Al2O3 film on a cation-terminated (001) In0.5Ga0.5As substrate, O atom (bonded to 3 Al at 1.74 to 1.87 Å; 5.4 Å into the amorphous Al2O3 from the interface) in a stack / PBEsol ΔSCF on HSE06 geometries (remark: atoms' shifts narrowly missed their lab check; one small model of the interface; the alloy is an ordered stand-in) / core-level O 1s binding-energy shift (relative to the mean line inside the amorphous Al2O3) -0.46 eV / initial-state part of the O 1s shift (relative to the mean line inside the amorphous Al2O3) -0.43 eV / final-state (screening) part of the O 1s shift (relative to the mean line inside the amorphous Al2O3) -0.03 eV
Al2O3 on In-terminated InP(001), O atom (bonded to 3 Al at 1.78 to 1.94 Å; 6.0 Å into the amorphous Al2O3 from the interface) in a stack / HSE06 ΔSCF (remark: atoms' shifts narrowly missed their lab check; one small model of the interface) / core-level O 1s binding-energy shift (relative to the mean line inside the amorphous Al2O3) 0.61 eV
amorphous SiO2 capped with amorphous Al2O3, O atom (bonded to 3 Al at 1.76 to 1.92 Å; 2.5 Å from the defect's centre; 3.7 Å into the amorphous Al2O3 from the interface) at interstitial H (charge -1; 5.4 Å into the amorphous Al2O3 from the interface) in a stack / PBEsol ΔSCF on HSE06 geometries (remark: atoms' shifts narrowly missed their lab check; one small model of the interface; includes a wider rearrangement of the stack; atoms move off their sites) / core-level O 1s binding-energy shift (relative to the same atom without the defect) -1.30 eV / initial-state part of the O 1s shift (relative to the same atom without the defect) -1.28 eV / final-state (screening) part of the O 1s shift (relative to the same atom without the defect) -0.02 eV
alpha-Al2O3 [R-3c], Mg on Al's site next to a vacancy of O, charge +1, atom: O with 3 Al at 1.80 to 1.95 Å and 1 Mg at 1.91 Å, 1.9 Å from the defect / PBEsol ΔSCF on r2SCAN geometries (remark: such values missed their lab check) / core-level O 1s binding-energy shift (relative to the perfect crystal) -0.15 eV
HfO2/SiO2 doped with Al on (001)-oriented Si, O atom (bonded to 1 Al at 1.81 Å and 2 Hf at 1.99 to 2.16 Å; 0.8 Å into the amorphous HfO2 from the SiO2/HfO2 interface nearest the channel's lower face) in a stack / PBEsol ΔSCF on HSE06 geometries (remark: atoms' shifts narrowly missed their lab check; one small model of the interface; a final state kept from drawing electrons into an empty level; includes this model's interface dipole) / core-level O 1s binding-energy shift (relative to the mean line inside the amorphous SiO2 on the channel's upper face) -0.75 eV / initial-state part of the O 1s shift (relative to the mean line inside the amorphous SiO2 on the channel's upper face) 0.26 eV / final-state (screening) part of the O 1s shift (relative to the mean line inside the amorphous SiO2 on the channel's upper face) -1.01 eV
(111)-oriented TiN with O on every N site of the next growth layer and H attached to one of every three such O atoms, O atom (bonded to Ru, and to Ti of the surface; one of 2 alike) of intact adsorbed RuO4, surface coverage 1.08 nm⁻² / RPBE ΔSCF on r2SCAN+rVV10 geometries (remark: not checked against measurements; an idealized termination; partly dissociated, with a bond stretched by over 18%; a bond of the surface opens) / core-level O 1s binding-energy shift (relative to O bonded to Ru in gaseous RuO4, after adding the adsorbate-free surface's work function) -5.85 eV
amorphous In-Ga-Zn oxide (In:Ga:Zn = 1:3:2), O atom (neighbours Zn at 1.97 Å (which has 4 O), In at 2.06 Å (4 O), In at 2.08 Å (5 O); 2.55 Å from the defect) at interstitial H (charge -1; as H on metal; nearest metals Ga at 1.5 Å, Zn at 2.5 Å, In at 2.5 Å, Ga at 3.0 Å and Zn at 3.4 Å) / LAK ΔSCF on r2SCAN geometries (remark: not checked against measurements; a learned potential made the glass; usually not the lowest form at this charge; without the cell's charged background, about 0.2 eV higher per unit of positive charge) / core-level O 1s binding-energy shift (relative to its element's mean in the defect-free film) -0.98 eV
wurtzite AlN, defect pair of oxygen on the nitrogen site and oxygen on the nitrogen site, charge 0, atom: O with 3 Al at 1.82 to 1.86 Å, part of the defect / r2SCAN ΔSCF (remark: such values missed their lab check) / core-level O 1s binding-energy shift (relative to O on N's site at charge +1) -1.55 eV / initial-state part of the O 1s shift (relative to O on N's site at charge +1) -1.71 eV / final-state (screening) part of the O 1s shift (relative to O on N's site at charge +1) 0.16 eV
O-enriched TiN(001)/monoclinic ZrO2(010)/TiN(001) heterostructure (O excess of 5.5 nm⁻²), O atom (bonded to 1 H at 0.97 Å, 1 Ti at 2.06 Å and 1 Zr at 2.12 Å; bonded to the added H; 1.9 Å into the monoclinic ZrO2(010) from the electrode's outer plane) at interstitial H (2.0 Å into the monoclinic ZrO2(010) from the electrode's outer plane) in a stack / LAK ΔSCF on r2SCAN geometries (remark: atoms' shifts narrowly missed their lab check; one small model of the interface) / core-level O 1s binding-energy shift (relative to the same atom without the defect) 2.06 eV
amorphous InGaZnO4, O atom (of those within 4 Å) whose 1s level changes most at an O vacancy (charge 0) / HSE06 ΔSCF on r2SCAN geometries (remark: not checked against measurements; a learned potential made the glass; some sites may ionize in a larger cell; some sites include a lasting rearrangement of the glass) / core-level O 1s binding-energy shift (relative to its element's mean in the defect-free film, mean over 64 sites) -0.09 eV / core-level O 1s binding-energy shift (relative to its element's mean in the defect-free film, lowest of 64 sites) -1.28 eV / core-level O 1s binding-energy shift (relative to its element's mean in the defect-free film, highest of 64 sites) 1.08 eV / scatter (1σ) of the core-level O 1s binding-energy shift (over 64 sites) 0.49 eV / core-level O 1s binding-energy shift (relative to its element's mean in the defect-free film, mean over the 3 sites where it's bonded to 2 Ga and 1 Zn) 0.45 eV / core-level O 1s binding-energy shift (relative to its element's mean in the defect-free film, mean over the 6 sites where it's bonded to 1 Ga and 2 Zn) -0.41 eV
4H-SiC [P63mc], interstitial H next to interstitial O, 4H polytype, charge -1, atom: O with 1 C at 1.41 Å and 1 Si at 1.63 Å, part of the defect / HSE06 ΔSCF on r2SCAN geometries (remark: such values missed their lab check) / core-level O 1s binding-energy shift (relative to O on C's site at charge +2) -3.19 eV
a-SiO2 with OH coverage of 4.1 nm⁻², O atom (in C2F3O2; bonded to C; accepting an H bond from O) of the adsorbed product of the step OH* + CF3COOH → O2CCF3* + H2O, surface coverage 0.69 nm⁻² / HSE06 ΔSCF on r2SCAN+rVV10 geometries (remark: not checked against measurements; one small patch, and a learned potential made the glass; the surface is metastable, as it has a lower form; the product may have lower forms) / core-level O 1s binding-energy shift (relative to O bonded to C in gaseous CF3COOH) -0.52 eV